Q: What does HSE06 give for V_O near the Si₄O₅N₂/Si(001) interface (0.3 Å into the amorphous Si4O5N2 from interface 1, total charge 0, reaction: Si-Si + HCl → Si-Cl + H-Si) (remark: one path at one site in one model; not checked against measurements)?
A: The initial-state energy on the reaction path, measured from the bare neutral site and isolated HCl is 0.03 eV, the ETS − E(site⁰) − E(HCl, gas) is 1.82 eV and the final-state energy on the reaction path, measured from the unreacted neutral site and isolated HCl is 0.09 eV.